Calculated properties

Q: What does MACE-MPA-0+D3(BJ) (machine-learned potential) give for ordered Mg₀.₅Zn₀.₅O (Pmn2₁, No. 31)?
A: The B0 is 134 GPa.

Task: estimate the PBEsol result for SnVN₂ (R3̄m, No. 166) (on the lattice of PbVN2).
Answer: mean Fermi speed 4.965 10⁵ m/s

Q: What does vdW-DF-C09 give for Ti₃TaAl₈ (Imm2, No. 44) (+2% biaxial strain in the (010) plane)?
A: The density of states N(E) averaged over approximately EF ± 0.4 eV is 0.486 states/eV per atom.

Q: What does MACE-MPA-0 (machine-learned potential) give for Ru₅Co₃Ni₂ (Cmmm, No. 65)?
A: The mean atomic volume is 12 A^3/atom.

Q: What does HSE06 give for a free-standing 2D crystal of MnI₂?
A: The largest atomic spin magnetic moment is 4.550 μB.

Q: What does LDA give for GeSi2 (Imma) (at 6 GPa)?
A: The calculated smallest direct gap is 0.735 eV.

Task: estimate the r2SCAN result for VRuS4 (P21/c) (at 5 GPa).
Answer: largest atomic spin magnetic moment 2.359 μB

Task: estimate the PET-MAD-S 1.6 (machine-learned potential) result for Li₂AuCl₃ (P3̄m1, No. 164).
Answer: E_f -1.3 eV per atom

Task: estimate the PET-OMat-S (machine-learned potential) result for GaAlN2 (P3m1) (-1.5% biaxial strain in the (0001) plane).
Answer: energy relative to the unstrained structure 6.930 meV atom⁻¹ and mean in-plane stress (negative in compression) -6.807 GPa

Q: What does PBE give for HfSnO₄ (Cmmm, No. 65)?
A: The electron band mass is 0.33 m_e.

Q: What does revTPSS give for Ti₂Pd₂GeSi (Pmn2₁, No. 31) (remark: doubtful: the average over energy may be far from the value at the Fermi level itself, and can even change the other way)?
A: The density of states N(E) averaged over approximately EF ± 0.4 eV is 0.479 states/eV per atom.

Q: What does PET-OMat-S (machine-learned potential) give for TiAlN₂ (P4/mmm, No. 123)?
A: The modulus of rigidity (Hill average) is 155.2 GPa, the Hill-averaged Young's modulus is 377.6 GPa, the second-order elastic constant C11 is 479.9 GPa, the second-order elastic constant C12 is 96.85 GPa, the second-order elastic constant C13 is 124.2 GPa and the second-order elastic constant C33 is 357.4 GPa.
Experimentally, Ti0.5Al0.5N (alloy) has a Young's modulus of 450 GPa (film, sputtered coating, approximate value, residual stress -1.5 GPa).